Hf2Si2O5N2 with an amorphous structure, reaction Si-O + HBr → Si-Br + H-O of one molecule with one Si-O bond, at one 1.6 Å bond picked for a low transition state and for a low product, with the attacked Si bonded to 3 O and 1 N, and the leaving O to 1 Si and 1 Hf at an angle of 137° to the bond, in the product by r2SCAN+rVV10 (remark: a learned potential made the glass; other bonds change too; the attacked bond doesn't fully break) => atoms-in-molecules (AIM) charge on the Si undergoing attack 3.11 e, partial charge (Bader) on the leaving O -1.41 e, Bader charge q of the Br from the incoming molecule -0.66 e, partial charge (Bader) on the transferred H 0.66 e
TiSi2O6 with an amorphous structure, reaction Si-O + NH3 → Si-NH2 + H-O of one molecule with one Si-O bond, one 1.61 Å bond taken as typical, in a 134° Si–O–Si linkage with 4 O on the attacked Si and 2 Si on the leaving-group O, on reaching the transition state by r2SCAN+rVV10 (remark: a learned potential made the glass; other bonds change too; the attacked bond doesn't fully break) => atoms-in-molecules (AIM) charge on the Si undergoing attack 3.19 e, partial charge (Bader) on the leaving O -1.55 e, Bader charge q of the N from the incoming molecule -1.40 e, partial charge (Bader) on the transferred H 0.69 e